Computed values

OH-terminated amorphous HfO₂ (6.7 OH nm⁻²), reaction O-H* + Hf(NMe2)4 → O-Hf(NMe2)3* + HNMe2 (Hf(NMe2)4 = tetrakis(dimethylamido)hafnium) at a full inhibitor layer of FC6H4NH2 (bound by FC6H4NH2 + OH* → C6H5NF* + H2O; 3.3 per nm²), less one molecule per cell,, surface cell area 1.19 nm²; r²SCAN+rVV10 (remark: one patch of a glass that a learned potential made); reacting H···N separation at the transition state 1.40 Å; reacting Hf···O separation at the transition state 2.69 Å; reacting O···H separation at the transition state 1.14 Å; reacting Hf···N separation at the transition state 2.18 Å
bare TiN(100), bis(cyclopentadienyl)nickel adsorbed on a full inhibitor layer of aniline (bound by aniline → C6H6N* + ½ H2; 4.5 per nm²), less one molecule per cell,, 1.78 nm² cell, gas at 10 Pa; transition-state theory on rev-vdW-DF2//r²SCAN+rVV10 (remark: not checked against measurements; with estimated vibrations); log10 θeq of the intact molecule at 250 °C, neglecting reactions -7.7
SiOCH, modeled as methylated amorphous SiO₂ with 2.8 Si-CH₃ and 1.4 OH per nm², Co(CO)3(NO) adsorbed on a full inhibitor layer of (dimethylamino)trimethylsilane (bound by SiMe3(NMe2) + H* → SiC3H9* + C2H7N; 0.7 per nm²), 1.45 nm² supercell, gas pressure 10 Pa; transition-state theory on HSE06-D3(BJ)//r²SCAN+rVV10 (remark: not checked against measurements; its electronic state is in doubt; one patch of a glass that a learned potential made; the slab may have a lower form; with estimated vibrations); log10 θeq of the intact molecule at 250 °C, neglecting reactions -8.1
pristine W(110), reaction Ru(acac)3 → C15H20O6Ru* + H* (by C-H scission; Ru(acac)3 = tris(acetylacetonato)ruthenium), surface cell area 1.48 nm²; r²SCAN+rVV10 (remark: crowded by its periodic images); Bader partial charge on the reacting W atom in the transition-state structure 0.23 e; Bader partial charge on the reacting C atom in the transition-state structure -0.17 e; Bader partial charge on the reacting H atom in the transition-state structure -0.11 e
pristine Cu(111), (cyclopentadienyl)trimethoxohafnium adsorbed on a full inhibitor layer of acetic acid (bound by AcOH → C2H3O2* + ½ H2; 6.7 per nm²), less one molecule per cell,, 1.48 nm² supercell, gas pressure 10 Pa; transition-state theory on rev-vdW-DF2//r²SCAN+rVV10 (remark: not checked against measurements; with estimated vibrations); log10 θeq of the intact molecule at 250 °C, neglecting reactions -9.3
pristine Ru(0001), HfCl4 adsorbed on a full inhibitor layer of octylphosphonic acid (bound by OctPO3H2 → PC8H18O3* + ½ H2; 5.7 per nm²), less one molecule per cell,, surface cell area 1.57 nm²; rev-vdW-DF2//r²SCAN+rVV10 (remark: not checked against measurements; the adsorbed precursor has a lower state, perhaps behind a barrier; the reference layer relaxed to a lower form); energy change on adsorption of the intact molecule (negative if bound) -0.49 eV